Calculated properties

amorphous In-Ga oxide (In:Ga = 2:1), In atom (neighbours O at 2.02, 2.08, 2.09, 2.11 and 2.20 Å; nearest metal In at 3.08 Å; 5.28 Å from the defect) at an O vacancy (charge +1; the missing O was bonded to 2 In and 2 Ga; nearest metals Ga at 1.8 Å, In at 2.5 Å, Ga at 2.6 Å, In at 2.8 Å and Ga at 3.4 Å) | r²SCAN (remark: a learned potential made the glass; it may ionize in a larger cell; this form is never the stable one in HSE06) | l = 0 component of the spin population in the atom's PAW augmentation sphere 0.004 electrons | atomic p spin population (PAW sphere) 0.004 electrons | local d spin magnetization in the PAW sphere 0.001 electrons
amorphous-phase InGaZnO4, O atom (of a hydroxyl; neighbours Ga at 1.86 Å (which has 5 O), In at 2.17 Å (6 O); H at 1.035 Å; 1.03 Å from the defect) at interstitial H (charge +1; as a hydroxyl; nearest metals Ga at 2.3 Å, Zn at 2.6 Å, In at 2.8 Å, In at 2.9 Å and In at 3.0 Å) | LAK with a full core hole on r2SCAN geometries (remark: such values missed their lab check; a learned potential made the glass; includes a lasting rearrangement of the glass) | oxygen K-edge absorption threshold shift ΔE relative to the same atom in the absence of the defect 1.20 eV | centre-of-gravity shift of the O K-edge absorption spectrum with respect to the same atom in the defect-free cell 1.03 eV
gas-phase protolysis Si(CH3)3(N(CH3)2) + HCl → SiCl(CH3)2(N(CH3)2) + CH4 | ωB97M-V//ωB97X-D3(BJ) (remark: this method missed its lab check on activation energies) | enthalpy of the singlet transition state relative to the separated reactants at 298 K 120.9 kJ mol⁻¹
SiF2I* dissociation to SiF2* + I* on Si-terminated RhSi(011), a MnP-type structure indexed with b < a < c | rev-vdW-DF2 (remark: not checked against measurements) | ΔE of reaction with adsorbates at infinite separation -0.46 eV
CF4 adsorbed on β-Si3N4(0001) with 6.0 F and 6.0 NH per nm², coverage 0.67 per nm², intact | HSE06-D3//r2SCAN+rVV10 (remark: not checked against measurements) | adsorption energy, negative when adsorption is favourable -0.18 eV
O3 adsorbed on fluorinated wurtzite ZnO(10-10), with 11.9 F per nm², coverage 0.75 per nm², intact | r2SCAN+rVV10 (remark: the surface is metastable, as it has a lower form) | adsorption-induced deformation energy of the surface 0.19 eV | adsorbate preparation energy 0.01 eV | interaction energy of the deformed adsorbate and surface -0.82 eV | E_ads,nl (nonlocal dispersion part of the adsorption energy) -0.23 eV | change in zero-point vibrational energy on adsorption 0.05 eV | ω_max of the adsorbate (harmonic) 1176 cm-1
Rh(EtCp)(CO)2 adsorbed on Rh(111) | r2SCAN+rVV10//rev-vdW-DF2 (remark: the same calculation in rev-vdW-DF2 missed its lab check on binding energies; the slab's lower magnetic state isn't used) | harmonic Gibbs free energy of adsorption at 10 Pa and 200 °C -2.43 eV | harmonic Gibbs free energy of adsorption at 10 Pa and 300 °C -2.13 eV | harmonic Gibbs free energy of adsorption at 10 Pa and 400 °C -1.84 eV
amorphous oxide of indium and zinc, metal atomic ratio 1:1 | r²SCAN (remark: a learned potential made the glass) | percentage of 4-coordinated In 3 % | percentage of 5-coordinated In 45 % | percentage of 6-coordinated In 52 % | percentage of 7-coordinated In 0 %
gaseous PbCl, name: lead monochloride | binary-encounter-Bethe (BEB) theory on Hartree-Fock orbitals with an ωB97M-V threshold (remark: not checked against measurements; too low, as an outer core shell is left out) | total electron impact ionisation cross-section at 8 eV 0.117 Å² | total electron impact ionisation cross-section at 10 eV 0.602 Å² | total electron impact ionisation cross-section at 12 eV 1.16 Å² | total electron impact ionisation cross-section at 15 eV 2.64 Å² | total electron impact ionisation cross-section at 20 eV 4.62 Å² | total electron impact ionisation cross-section at 30 eV 6.79 Å²
Y4PtGa12 intermetallic [#229], structure optimized with r2SCAN | HSE | ρλ at constant λ 27.7 ×10⁻¹⁶ Ω m²
the gas-phase reaction Sc(N(CH3)2)3 → ScH(N(CH3)2)2 + CH3NCH2 | rev-vdW-DF2//PBE0-D3(BJ) (remark: not checked against measurements) | enthalpy change for the reaction at 298 K 185.5 kJ mol⁻¹
gas-phase dissociation Mn(EtCp)⁺ → Mn⁺ + EtCp | ωB97M-V//ωB97X-D3(BJ) (remark: not checked against measurements) | dissociation energy (T = 0 K) 3.23 eV
[Cu(C3H4N2)(H2O)5]²⁺ in aqueous solution, octahedral, doublet, ligand bound by 1 ring N, protonated at ring N; ligand, in any protonation state: pyrazole | B3LYP-D4/C-PCM with no outer waters | Cu-N(ring) coordination bond length 1.966 Å | d_min(Cu–OH2) 2.015 Å | longest Cu–OH2 bond length 2.359 Å
the reaction CH3C(CH)O* → CH3C(C)O* + H* on Ru(10-15) | harmonic transition-state theory on RPBE//rev-vdW-DF2 | log10 of the forward rate coefficient in s⁻¹ at 200 °C 12.9 | log10 of the forward rate coefficient in s⁻¹ at 300 °C 12.9 | log10 of the forward rate coefficient in s⁻¹ at 400 °C 13.0 | log10 of the reverse rate constant in s⁻¹ at 300 °C, per site at unit coverages 5.3
bromellite (beryllium monoxide), substitutional sulfur on the oxygen site (SO), defect charge q = 0, n_def = 1 × 10^20 cm^-3, T = 300 K, RTA solution | PBEsol (partly with r2SCAN force constants) + T-matrix and Boltzmann transport (remark: the same calculation in r2SCAN missed its lab check) | upper cutoff frequency for 50% of the cumulative phonon thermal conductivity 8.2 THz | MFP at the 50% point of the phonon thermal conductivity accumulation function 64 nm
the gas-phase dissociative electron attachment e⁻ + MgHCl → MgH⁻ + Cl | PBE0-D3(BJ)//ωB97X-D3(BJ) (remark: not checked against measurements) | 0 K thermochemical threshold energy 3.96 eV
the reaction 1/2 Co2(CO)8(g) + 4 SiH2I2(g) → CoSi2(s) + 2 SiI4(g) + 4 CO(g) + 4 H2(g) | rev-vdW-DF2 (remark: this method missed its lab check, putting depositions too far uphill) | electronic energy of reaction 1.44 eV | ΔrG at 200 °C, pi = 1 bar for every gas -1.91 eV | ΔrG at 300 °C, pi = 1 bar for every gas -2.53 eV | ΔrG at 400 °C, pi = 1 bar for every gas -3.16 eV
COS on amorphous SiO2 with 4.1 OH/nm², adsorbed as the whole molecule, 0.69 per square nanometre | r2SCAN+rVV10 (remark: this method missed its lab check; one small patch, and a learned potential made the glass; the surface is metastable, as it has a lower form) | adsorption energy, negative when adsorption is favourable -0.46 eV
the reaction Ir(MeCp)* + H* → Ir* + MeCpH* on Ir(211), MeCpH: 1-methylcyclopentadiene | rev-vdW-DF2 (remark: the saddle is only one stage's, and another may be higher; the barrier may be too low, as DFT didn't follow the whole path; DFT didn't follow the whole path) | TS Ir···C distance (bond cleavage) 3.42 Å | transition-state C–H distance for the bond being formed 1.10 Å | magnitude of the imaginary frequency at the transition state in the rigid-slab approximation 43 cm-1 | net adsorbate charge at the transition state from Bader analysis -0.13 e | zero-point energy correction to the forward activation energy 0.10 eV
free-standing (211) slab of antipolar orthorhombic (Pbca) ZrO2 with 5 cation layers, bare slab, lateral cell dimensions optimized, areas based on the original cut, indices in the 10.1 × 5.3 × 5.1 Å basis | one-shot HSE06 on r2SCAN+rVV10 orbitals and geometries (remark: this method missed its lab check; the k-mesh can miss a band edge) | bulk-referenced ionization potential (average of the two surfaces) 8.18 eV
gas-phase dissociation Zn(allyl)Cl → ZnCl + allyl | B2GP-PLYP-D3(BJ)//ωB97X-D3(BJ) (remark: not checked against measurements) | bond cleavage energy at 0 K 2.48 eV
alpha-aluminum(III) oxide [#167], carbon–hydrogen defect pair (C_Al–H_i), charge -1, spin 1/2, about C1 symmetry, nucleus: Al with 6 O at 1.83 to 2.02 Å, 2.94 Å from the atom with the most spin | r2SCAN on HSE06 geometries (remark: this charge is never the stable one; the isotropic part lacks core polarization) | ²⁷Al isotropic hyperfine coupling constant 7.86 MHz | axial hyperfine coupling constant b of ²⁷Al with A∥ = a + 2b 1.04 MHz
Al-terminated Al3Ti(110) slab with Mg substituted at one Al site 1.1 Å below the surface | r2SCAN+rVV10 on rescaled rev-vdW-DF2 geometries (remark: the same calculation in rev-vdW-DF2 missed its lab check on pure metals) | ΔE_sub (Mg from Mg(s), Al to Al(s)) 1.02 eV | segregation energy ΔE_seg referenced to a like site 4.0 Å beneath the surface (negative values favour this site) -0.10 eV
H-precovered 4H-SiC(000-1) surface with bilayer steps, bare only where the reaction needs open sites, reaction GeH4(g) → GeH3* + H* (dissociative adsorption; GeH3 goes to the C atom and H to the Si atom) at an atom of a step's edge and the lower terrace's nearest (bare Si and bare C), surface cell area 2.62 nm² | r2SCAN+rVV10 | d_Ge-C (new bond, final state) 2.02 Å | d_H-Si (new bond, final state) 1.48 Å